First-principles data

Formula; System; Functional; Remark; O 1s binding energy shift in the initial-state approximation, relative to the O mean in the pristine film [eV]; O 1s BE shift (initial state only, same atom, defective minus pristine) [eV]
amorphous Ga-Zn mixed oxide with a molar Ga-to-Zn ratio of 5:1; "O atom (bonded to 2 Ga; 2.50 Å from the defect) at an O vacancy (charge +2; the missing O was bonded to 3 Ga; nearest metals Ga at 2.0 Å, Ga at 2.1 Å, Ga at 2.7 Å, Ga at 2.7 Å and Zn at 3.2 Å)"; r2SCAN; "not checked against measurements; a learned potential made the glass; without the cell's charged background, about 0.2 eV higher per unit of positive charge; with the core hole its sign may differ"; -0.75; 0.22
amorphous phase of In-Ga-Zn-O with 2:3:1 cation stoichiometry; "O atom (bonded to 2 In and 1 Ga; 2.79 Å from the defect) at an O vacancy holding one H (charge -1; as H on metal; the missing O was bonded to 1 In, 1 Ga and 2 Zn; nearest metals Zn at 1.8 Å, Zn at 1.9 Å, Ga at 2.1 Å, In at 2.4 Å and In at 3.4 Å)"; r2SCAN; "not checked against measurements; a learned potential made the glass; metals trap two of the electrons, and in HSE06 such forms are almost never as stable as charge +1; without the cell's charged background, about 0.2 eV higher per unit of positive charge; with the core hole its sign may differ"; -0.51; -0.13
amorphous phase of In-Ga-Zn-O with 1:4:1 cation stoichiometry; "O atom (bonded to 2 In, 1 Ga and 1 Zn; 2.97 Å from the defect) at an O vacancy (charge 0; the missing O was bonded to 2 Ga and 1 Zn; nearest metals Zn at 1.3 Å, Ga at 1.5 Å, Ga at 2.9 Å, Ga at 3.2 Å and Ga at 3.3 Å)"; r2SCAN; "not checked against measurements; a learned potential made the glass; with the core hole its sign may differ"; 0.23; 0.12
a-Ga₂O₃; "O atom (neighbours Ga at 1.89 Å (which has 4 O), Ga at 1.93 Å (4 O), Ga at 1.98 Å (4 O); 2.02 Å from the defect) at an O vacancy (charge +2; the missing O was bonded to 3 Ga; nearest metals Ga at 2.3 Å, Ga at 2.3 Å, Ga at 2.5 Å, Ga at 3.1 Å and Ga at 3.1 Å)"; r2SCAN; "not checked against measurements; a learned potential made the glass; without the cell's charged background, about 0.2 eV higher per unit of positive charge; with the core hole its sign may differ"; 0.71; 1.10
amorphous In-Ga mixed oxide with a molar In-to-Ga ratio of 2:1; "O atom (bonded to 2 In and 2 Ga; 3.32 Å from the defect) at an O vacancy (charge +2; the missing O was bonded to 2 In and 1 Ga; nearest metals Ga at 2.6 Å, In at 2.6 Å, In at 2.8 Å, In at 3.2 Å and In at 3.4 Å)"; r2SCAN; "not checked against measurements; a learned potential made the glass; includes a lasting rearrangement of the glass; without the cell's charged background, about 0.2 eV higher per unit of positive charge; with the core hole its sign may differ"; 0.26; -0.13
amorphous Ga-Zn oxide (Ga:Zn = 2:1); "O atom (bonded to 1 Ga and 2 Zn; 3.91 Å from the defect) at interstitial H (charge +1; as a hydroxyl; nearest metals Ga at 2.3 Å, Ga at 2.6 Å, Ga at 2.7 Å, Ga at 3.1 Å and Ga at 3.3 Å)"; r2SCAN; "not checked against measurements; a learned potential made the glass; includes a lasting rearrangement of the glass; without the cell's charged background, about 0.2 eV higher per unit of positive charge; with the core hole its sign may differ"; -0.19; 0.06
amorphous InGaZnO4; "O atom (bonded to 2 In and 1 Zn; 3.94 Å from the defect) at an O vacancy (charge +2; the missing O was bonded to 4 Zn; nearest metals Zn at 2.3 Å, Zn at 2.4 Å, Zn at 2.4 Å, Zn at 3.3 Å and Zn at 3.4 Å)"; r2SCAN; "not checked against measurements; a learned potential made the glass; without the cell's charged background, about 0.2 eV higher per unit of positive charge; with the core hole its sign may differ"; -0.30; 0.20
amorphous Ga-Zn mixed oxide with a molar Ga-to-Zn ratio of 1:1; "O atom (neighbours Ga at 1.86 Å (which has 3 O), Ga at 1.91 Å (4 O), Zn at 1.98 Å (4 O); 2.84 Å from the defect) at an O vacancy holding one H (charge -1; as H on metal; the missing O was bonded to 1 Ga and 3 Zn; nearest metals Ga at 1.8 Å, Zn at 2.6 Å, Zn at 2.6 Å, Zn at 2.7 Å and Ga at 2.8 Å)"; r2SCAN; "not checked against measurements; a learned potential made the glass; metals trap two of the electrons; includes a lasting rearrangement of the glass; without the cell's charged background, about 0.2 eV higher per unit of positive charge; with the core hole its sign may differ"; 0.38; 0.59
amorphous In-Zn mixed oxide with a molar In-to-Zn ratio of 5:1; "O atom (bonded to 4 In; 2.61 Å from the defect) at an O vacancy holding one H (charge -1; as H on metal; the missing O was bonded to 3 In; nearest metals In at 1.7 Å, In at 1.9 Å, In at 2.3 Å, Zn at 3.0 Å and In at 3.8 Å)"; r2SCAN; "not checked against measurements; a learned potential made the glass; it may ionize in a larger cell; metals trap two of the electrons, and in HSE06 such forms are almost never as stable as charge +1; without the cell's charged background, about 0.2 eV higher per unit of positive charge; with the core hole its sign may differ"; -0.10; -0.29
amorphous Ga-Zn mixed oxide with a molar Ga-to-Zn ratio of 1:5; "O atom (of a hydroxyl; neighbours Zn at 2.01 Å (which has 4 O), Zn at 2.04 Å (4 O), Zn at 2.11 Å (4 O); H at 0.992 Å; 0.99 Å from the defect) at interstitial H (charge -1; as a hydroxyl; nearest metals Zn at 2.4 Å, Ga at 2.4 Å, Zn at 2.5 Å, Zn at 2.7 Å and Zn at 2.7 Å)"; r2SCAN; "not checked against measurements; a learned potential made the glass; metals trap two of the electrons, and in HSE06 such forms are almost never as stable as charge +1; includes a lasting rearrangement of the glass; without the cell's charged background, about 0.2 eV higher per unit of positive charge; with the core hole its sign may differ"; 0.21; 0.42
amorphous In-Zn mixed oxide with a molar In-to-Zn ratio of 2:1; "O atom (bonded to 2 In and 2 Zn; 2.87 Å from the defect) at an O vacancy holding one H (charge -1; as H on metal; the missing O was bonded to 3 In; nearest metals In at 1.9 Å, In at 2.0 Å, In at 2.7 Å, Zn at 3.0 Å and Zn at 3.1 Å)"; r2SCAN; "not checked against measurements; a learned potential made the glass; it may ionize in a larger cell; metals trap two of the electrons, and in HSE06 such forms are almost never as stable as charge +1; without the cell's charged background, about 0.2 eV higher per unit of positive charge; with the core hole its sign may differ"; 0.33; 0.19
amorphous In-Zn mixed oxide with a molar In-to-Zn ratio of 1:2; "O atom (bonded to 2 In and 2 Zn; 2.92 Å from the defect) (the higher in shift of 2 such) at an O vacancy (charge +2; the missing O was bonded to 2 In and 2 Zn; nearest metals Zn at 2.3 Å, Zn at 2.3 Å, In at 2.7 Å, In at 3.0 Å and Zn at 3.0 Å)"; r2SCAN; "not checked against measurements; a learned potential made the glass; without the cell's charged background, about 0.2 eV higher per unit of positive charge; with the core hole its sign may differ"; 0.10; 0.12
amorphous In-Ga-Zn oxide (In:Ga:Zn = 3:2:1); "O atom (bonded to 1 In, 1 Ga and 1 Zn; 2.96 Å from the defect) at an O vacancy (charge +2; the missing O was bonded to 1 In, 1 Ga and 1 Zn; nearest metals Ga at 2.2 Å, In at 2.5 Å, Zn at 2.6 Å, In at 3.1 Å and Ga at 3.5 Å)"; r2SCAN; "not checked against measurements; a learned potential made the glass; without the cell's charged background, about 0.2 eV higher per unit of positive charge; with the core hole its sign may differ"; 0.28; 0.17